When interstitial H at the Σ3 (112)[1-10] symmetric tilt grain boundary in CsCl-type RhAl (one solute atom per 0.87 nm²) is calculated with DFT-r2SCAN (remark: not checked against measurements), the E_seg at the most stable site, relative to a bulk RhAl interstitial site (negative = bound) is -1.02 eV.
We ran DFT-r2SCAN on an O atom (bonded to 1 In, 1 Ga and 1 Zn at 1.84 to 2.00 Å) in amorphous In-Ga-Zn oxide (In:Ga:Zn = 3:2:1) (defect-free, quenched sample 1) (remark: such values missed their lab check; a learned potential made the glass) and found that its ¹⁷O quadrupolar coupling constant C_Q is 5.44 MHz and its η (EFG) is 0.22.
We ran PBEsol + Landauer transport on CsCl-type NiAl(110) with 27.6 O/nm² at its interface with another CsCl-type NiAl(110) (layers listed bottom to top, close-packed directions aligned) (remark: the same calculation in r2SCAN missed its lab check on sharp joins of pure metals; an idealized interface; tunneling, so only an order of magnitude; its magnetic state is unsure; a lower structure may exist) and found that its RA product is 122 fΩ m², its average electron reflection coefficient is 99.2 % and its Landauer conductance per unit area is 0.008160 ×10¹⁵ S/m².
We ran LAK on r2SCAN geometries on a Ga atom (bonded to 4 O; 3.52 Å from the defect) at an O vacancy holding one H (charge -1; as H on metal; the missing O was bonded to 1 In, 1 Ga and 2 Zn; nearest metals Zn at 1.7 Å, Zn at 1.8 Å, Ga at 1.8 Å, In at 2.6 Å and Zn at 3.3 Å) in a-InGaZnO4 cooled at a rate of 270 × 10¹² K/s (remark: such values missed their lab check; a learned potential made the glass; it may ionize in a larger cell; metals trap two of the electrons, and in HSE06 such forms are almost never as stable as charge +1) and found that its ⁷¹Ga C_Q is 14.0 MHz.
We ran r2SCAN on HSE06 geometries on a Mn_{Hf} center in baddeleyite-type hafnium(IV) oxide (charge -1, spin 2, about C1 symmetry, nucleus: Mn with 6 O at 1.88 to 2.26 Å, part of the defect and with the most spin) (remark: not checked against measurements) and found that its e²Qq/h (⁵⁵Mn) is -50.3 MHz.
We ran B3LYP-D4/C-PCM on the first transition state in the aqueous cleavage of the Ti-N bond of Ti(NH2)3-NHTi(NH2)3 (a cluster model of a nitrogen-rich nitride of Ti) by HF2⁻ (3 further explicit waters, etchant at 1 mol/L, a path on which the metal first binds the new group; at this point: Ti-F forms) and found that its titanium–nitrogen separation along the bond to the leaving group is 2.145 Å, its abs(ν_imag) is 74 1/cm, its interatomic distance r(Ti-F) for the developing bond is 2.927 Å and its bond angle between the attacking and departing groups is 94 deg.
We ran PBEsol ΔSCF on r2SCAN+rVV10 geometries on a surface Rh atom (bonded to 9 Rh, and to C of the adsorbate; 0.1 Å above the adsorbate-free surface's top heavy atom) beside the adsorbed product of the step ZnEt2 → ZnEt* + Et* on Rh(111) (clean surface) (at a coverage of 1.01/nm²) (remark: its lab check passed, but had no case like this; the product may have lower forms) and found that its Rh 3d5/2 BE (vs. E_F, one-point calibration to experiment) is 307.04 eV and its Rh 3d5/2 chemical shift referenced to the substrate's own Rh 3d5/2 line is -0.17 eV.
When an O atom (bonded to 1 In, 1 Ga and 2 Zn; 3.54 Å from the defect) at interstitial H (charge -1; as H on metal; nearest metals Zn at 1.8 Å, In at 1.9 Å, Zn at 2.4 Å, In at 3.3 Å and Zn at 3.4 Å) in amorphous InGaZnO_x (In/Ga/Zn molar ratio 2/1/2) is calculated with DFT-r2SCAN (remark: not checked against measurements; a learned potential made the glass; usually not the lowest form at this charge; without the cell's charged background, about 0.2 eV higher per unit of positive charge; with the core hole its sign may differ), the initial-state chemical shift of the O 1s binding energy from its mean in the defect-free film is 0.16 eV and the O 1s binding energy shift in the initial-state approximation, relative to the same atom without the defect is -0.04 eV.
When the reaction acetone → C3H5O* + H* (as an enolate) on amorphous Al2O3 with 7.2×10¹⁴ OH/cm² (1.11 nm² slab cell, gas phase at 10 Pa) is calculated with transition-state theory on optB88-vdW//r2SCAN+rVV10 (remark: r2SCAN+rVV10 missed its lab check on sticking probabilities; a lower path may exist; includes a surface proton's move; one patch of a glass that a learned potential made; other bonds change too; the product can fall back, so it assumes a further step that takes 1 s; the slab has a lower form; with estimated vibrations), the log10 of the net turnover frequency in s⁻¹ at 150 °C, neglecting competing reactions is -8.4, the log10 of the net turnover frequency in s⁻¹ at 250 °C, neglecting competing reactions is -9.7, the log10 of the net turnover frequency in s⁻¹ at 350 °C, neglecting competing reactions is -10.6 and the log10 of the net turnover frequency in s⁻¹ at 450 °C, neglecting competing reactions is -11.3.
When cleavage fracture on a (111) plane decorated with Zn_Si substitutional defects in elemental silicon (Si) in Fd-3m (Zn coverage 1.95 atoms nm⁻² or 1 per 4 primitive 1×1 cells, no net cell charge, cleavage through a 2.36 Å interlayer gap) is calculated with r2SCAN+rVV10 on r2SCAN geometries (remark: not checked against measurements), the rigid ΔW_sep per Zn atom (doped minus pure crystal) is -1.08 eV, the critical stress σ_c for rigid cleavage, estimated at the r²SCAN peak-stress opening is 21.0 GPa and the estimated change in peak cohesive stress (σ_max − σ_max,pure)/σ_max,pure at the r2SCAN peak-traction opening is -7.8 %.
When Ni solute atom in the [001]-tilt Σ5 (210) symmetric grain boundary of bcc Mo (1 solute atom per 0.89 nm²) is calculated with DFT-PBEsol (remark: the same calculation in r2SCAN missed its lab check), the min E_seg vs. substitutional solute in bulk Mo (E_seg < 0: segregation favored) is -1.49 eV.
We ran r2SCAN-D4//ωB97X-D3(BJ) on the CrO + OH dissociation channel of the isolated CrO(OH) molecule (remark: not checked against measurements) and found that its bond dissociation energy (BDE) at 0 K is 4.56 eV.
We ran transition-state theory on rev-vdW-DF2//r2SCAN+rVV10 on the reaction [C6H4N3]* + Ru(EtCp)2 → EtCp* + [C6H4N3]Ru(EtCp) (Ru(EtCp)2 = bis(ethylcyclopentadienyl)ruthenium) at a full inhibitor layer of benzotriazole (bound by benzotriazole + NH2* → C6H4N3* + NH3; 3.4 per nm²) on amorphous Si3N4 with surface densities of 4.3 NH2 and 4.3 NH per nm² (1.16 nm² slab cell, gas phase at 10 Pa) (remark: not checked against measurements; from a constrained structure, not a true saddle; its edge-sharing tetrahedra may be unusually reactive; one patch of a glass that a learned potential made; the final products' energy is unknown; the slab has a lower form; with estimated vibrations) and found that its log10 of the net turnover frequency in s⁻¹ at 150 °C, neglecting competing reactions is -95.7, its log10 of the net turnover frequency in s⁻¹ at 250 °C, neglecting competing reactions is -77.7 and its log10 of the net turnover frequency in s⁻¹ at 350 °C, neglecting competing reactions is -65.4.
When wurtzite AlN co-doped with Mg (8.33% of cation sites) and Sn (8.33% of cation sites) (fully relaxed Al40Mg4Sn4N48 supercell, one special quasi-random structure) is calculated with DFT-r2SCAN (remark: the same calculation in r2SCAN+rVV10 missed its lab check), the kt² is 7.8 %.
We ran transition-state theory on optB88-vdW//r2SCAN+rVV10 on the reaction O-H* + MoO2Cl2 → O-MoO2Cl* + HCl at a full inhibitor layer of (dimethylamino)trimethylsilane (bound by SiMe3(NMe2) + H* → SiC3H9* + C2H7N; 3.9 per nm²) on amorphous Ta2O5 with 4.7×10¹⁴ OH/cm² (1.27 nm² slab cell, gas phase at 10 Pa) (remark: not checked against measurements; from a constrained structure, not a true saddle; one patch of a glass that a learned potential made; the constraint may raise the top; the slab has a lower form; the true top may be higher; with estimated vibrations) and found that its log10 of the net turnover frequency in s⁻¹ at 250 °C, neglecting competing reactions is -22.5, its log10 of the net turnover frequency in s⁻¹ at 400 °C, neglecting competing reactions is -17.9 and its log10 of the net turnover frequency in s⁻¹ at 550 °C, neglecting competing reactions is -14.9.
When the gas-phase dissociative ionization e⁻ + InMe(NMe2) → In(NMe2) + CH3⁺ + 2 e⁻ is calculated with B2GP-PLYP-D3(BJ)//ωB97X-D3(BJ) (remark: not checked against measurements), the 0 K thermochemical limit for the reaction is 10.45 eV.